thermal Rh ALD on a Rh(211) surface with MeCpRh(CHD) as precursor followed by O₂ and finally H₂, doses: 10 Pa for 2 s then 100 Pa for 10 s then 100 Pa for 10 s, with 5 s purges, chd: 1,3-cyclohexadiene; a mean-field microkinetic model on r2SCAN+rVV10//rev-vdW-DF2 (worse than guessing on published processes) (remark: this model missed its lab check; every site acts as a step edge in the model; the precursor already loosens a ligand as it lands; the model has no sink for the precursor's carbon, so any that stays limits growth; no sign that the precursor is stable; the slab's lower magnetic state isn't used; the window has gaps); top of the ALD temperature window over a 50 to 400 °C sweep: 400 °C